Task: estimate the LDA result for AlGaPAs (I2_12_12_1).
Answer: mixing energy relative to Al2PAs and Ga2PAs in the P-4m2 structure 3.316 meV per atom

Task: estimate the PET-MAD-S 1.6 (machine-learned potential) result for the neutral silicon vacancy (site 9 of 9) in GeSi9 (Cm) (30-atom simulation cell, Si-rich chemical potentials).
Answer: defect formation energy 3.90 eV